First-principles data

| Crystal | Space group | Method | Energy relative to the I4/m order [meV/atom] |
|---|---|---|---|
| Sr2ScNbO6 | P4/mcc | r2SCAN meta-GGA | 22.53 |